Calculations on the transfer of one iodine atom from adsorbed Al(acac)I2 to the Al/Sc-terminated Al3Sc(111) surface to form adsorbed Al(acac)I (acac: acetylacetonate) with harmonic transition-state theory on rev-vdW-DF2 (remark: this method missed its lab check on barriers) yield a log10 of the forward rate coefficient in s⁻¹ at 200 °C of 10.9, a log10 of the forward rate coefficient in s⁻¹ at 300 °C of 11.2, a log10 of the forward rate coefficient in s⁻¹ at 400 °C of 11.4, a log10 of the backward rate constant in site⁻¹ s⁻¹ at 300 °C and unit coverages of 10.7 and a log10 γ at 300 °C, γ = reaction probability per gas-surface collision of 0.0.
With DFT-HSE06, we obtain for V_O + SH near the interface of a-SiO2 on a-InGaZnO4 (model no. 2) (0.5 Å into the amorphous InGaZnO4 from interface 1) (remark: one site in one model; includes a wider rearrangement of the stack; a lower structure may be missing; the passivant doesn't stay bonded at the defect; not checked against measurements) a binding energy relative to an isolated SH radical (positive if bound) with the Fermi level at the valence band maximum of amorphous InGaZnO4 of 1.37 eV, a binding energy of SH relative to the free radical (Fermi energy at the centre of the band gap of amorphous InGaZnO4, positive if favourable) of 2.69 eV and an E_bind relative to a free SH radical (Fermi energy at the CBM of amorphous InGaZnO4, positive for exothermic binding) of 4.00 eV.
Calculations on the initial uptake of pentakis(dimethylamido)tantalum after the inhibitor aniline (100 Pa; a layer with a one-molecule gap in each cell wherever it stays) on clean Ru(0001) compared with amorphous SiO2 with an OH density of 4.1 nm⁻² (precursor at 10 Pa) with transition-state theory on optB88-vdW//r2SCAN+rVV10 (no better than guessing on published processes) (remark: r2SCAN+rVV10 missed its lab check on sticking probabilities; first steps on ideal surfaces, not a film's selectivity; one patch of a glass that a learned potential made; the slab has a lower form; this approach missed its lab check on selectivity; uptake on Ru(0001) may be too high) yield a log10 of the Ru(0001)/SiO2 uptake rate ratio at 150 °C of 0.0, a log10 of the Ru(0001)/SiO2 uptake rate ratio at 250 °C of -1.1 and a log10 of the Ru(0001)/SiO2 uptake rate ratio at 350 °C of -2.5.
Calculations on the reaction HfCp(NMe2)3 → C11H22HfN3* + H* (by C-H scission; HfCp(NMe2)3 = (cyclopentadienyl)tris(dimethylamido)hafnium) at a full inhibitor layer of 3-hexyne (bound by hexyne → C6H9* + ½ H2; 3.2 per nm²) on bare Ru(0001) (1.57 nm² cell, gas at 10 Pa) with transition-state theory on optB88-vdW//r2SCAN+rVV10 (remark: not checked against measurements; a product has no bond to the surface, and might desorb; with estimated vibrations) yield a lg(k_rev/s⁻¹), T = 250 °C of 6.3.
With PBEsol on HSE06 geometries, we obtain for the N_O–N_O center in low quartz (SiO2) (charge +1, spin 1/2, about C1 symmetry) a net unpaired spin on all nitrogen atoms combined of 0.86 electrons, a net unpaired spin on all oxygen atoms combined of 0.10 electrons and a net unpaired spin on all silicon atoms combined of 0.03 electrons.
With scalar-relativistic MP2, we obtain for the isolated neutral Zr–Cs diatomic system (lowest electronic state found, head-on collision, by centre-of-mass energy) (remark: not checked against measurements; less sure, as one determinant describes the pair poorly) a classical turning point at 1 eV of 2.475 angstrom and a classical turning point at 3 eV of 2.199 angstrom.
Calculations on the Li_Zn–W_In center in InGaZnO4 (space group #10) (Ga and Zn ordered in rows, charge +2, on the In site with 6 O at 2.15 to 2.21 Å, atom: Li with 5 O at 1.95 to 2.22 Å, part of the defect) with DFT-r2SCAN yield a net Bader charge on Li in the ground state of 0.87 e.
With PBE0-D3(BJ)//ωB97X-D3(BJ), we obtain for the gas-phase dissociative electron attachment e⁻ + SnMe(NH2)3 → SnMe(NH2)2⁻ + NH2 (remark: not checked against measurements) a thermochemical threshold at 0 K of 1.34 eV.
With CCSD(T)//ωB97X-D3(BJ), we obtain for the gas-phase dissociative ionization e⁻ + SnEtCl → SnCl + C2H5⁺ + 2 e⁻ (remark: not checked against measurements) a thermochemical threshold at 0 K of 10.29 eV.
Calculations on gaseous BN (name: boron mononitride) with binary-encounter-Bethe (BEB) theory on Hartree-Fock orbitals with an ωB97M-V threshold (remark: not checked against measurements) yield a maximum total electron-impact ionization cross section of 3.46 Å² and an energy of the electron-impact ionisation cross-section maximum of 76 eV.
Calculations on the initial uptake of tetrakis(tert-butoxo)hafnium after the inhibitor 3-hexyne (100 Pa; a layer with a one-molecule gap in each cell wherever it stays) on bare W(110) vs. amorphous Si3N4, NH2 and NH densities 4.3 and 4.3 nm⁻² (precursor at 10 Pa) with transition-state theory on r2SCAN+rVV10 (no better than guessing on published processes) (remark: this method missed its lab check on sticking probabilities; first steps on ideal surfaces, not a film's selectivity; one patch of a glass that a learned potential made; the slab has a lower form; this approach missed its lab check on selectivity; uptake on W(110) is rough) yield a log10 of the W(110)/Si3N4 uptake rate ratio at 150 °C of -9.0, a log10 of the W(110)/Si3N4 uptake rate ratio at 250 °C of -8.1 and a log10 of the W(110)/Si3N4 uptake rate ratio at 350 °C of -6.8.
With ωB97M-V/SMD//B3LYP-D4, we obtain for the aqueous cleavage of the Ge-O bond of Ge(OH)3-OGe(OH)3 (a cluster model of GeO2) by Cl⁻ (3 further explicit waters, etchant at 1 mol/L, associative path) (remark: this method missed its lab check) an electronic energy of the entrance-channel complex relative to the separated-reactant asymptote of -70.2 kJ mol⁻¹, an electronic energy change from the separated reactants to the first transition state (forming the Ge-Cl bond) of -46.5 kJ mol⁻¹, an E_elec rel. to isolated reactants (INT, adduct) of -59.1 kJ mol⁻¹, an electronic energy of TS2 (Ge-O bond cleavage) relative to the separated reactants of 6.3 kJ mol⁻¹ and a product complex (PC) electronic energy relative to infinitely separated reactants of -48.5 kJ mol⁻¹.
With transition-state theory on optB88-vdW//r2SCAN+rVV10 (no better than guessing on published processes), we obtain for the initial uptake of RuO4 after the inhibitor 1,2,4-triazole (100 Pa; a layer with a one-molecule gap in each cell wherever it stays) on bare TiN(100) surface relative to an amorphous Si3N4 surface with NH2 and NH densities of 4.3 and 4.3 nm⁻² (precursor at 10 Pa) (remark: r2SCAN+rVV10 missed its lab check on sticking probabilities; first steps on ideal surfaces, not a film's selectivity; one patch of a glass that a learned potential made; the slab has a lower form; this approach missed its lab check on selectivity; uptake on TiN(100) may be too high) a decades of uptake selectivity, TiN(100) over Si3N4, at 150 °C of 7.9, a decades of uptake selectivity, TiN(100) over Si3N4, at 250 °C of 7.3 and a decades of uptake selectivity, TiN(100) over Si3N4, at 350 °C of 7.7.
Calculations on the etch step (*Si)(*SiH)2SiF + H2O(g) → (*SiH)2SiF(OH) + *SiH (H2O breaking the Si-Si back bond) on H-covered Si(110) with one adatom bound to each topmost Si (1.25 nm² cell) with HSE06-D3(BJ)//r2SCAN+rVV10 with a CCSD(T) cluster correction (remark: not checked against measurements) yield an adsorption energy E_ads before reaction (negative = exothermic) of -0.20 eV and a product energy minus the sum of the isolated reactant energies of -0.53 eV.
With r2SCAN+rVV10, we obtain for EtOH adsorbed on fluorinated anatase TiO2(101), with 5.2 terminal F and 5.2 bridging F per nm² (coverage 0.86 per nm², intact) a deformation energy of the surface of 0.97 eV, an adsorbate distortion energy of 0.06 eV, an interaction energy (E_int) of the distorted fragments, adsorbate and surface of -1.73 eV and an adsorption energy contribution from nonlocal vdW correlation of -0.27 eV.
With ωB97M-V/SMD//B3LYP-D4, we obtain for the second transition state for Y–O bond cleavage in YF2(H2O)-OY(OH)2(H2O) (Y2O3 cluster model) by HCl in aqueous solution (3 further explicit waters, etchant at 1 mol/L, its parts already together, a path on which the metal first binds the new group; at this point: Y-O breaks) an Y-O Wiberg bond order (bond to the leaving group) of 0.07, an IAO net charge q(Y) of the central atom of 1.46 e and an IAO partial charge of the leaving oxygen atom of -0.85 e.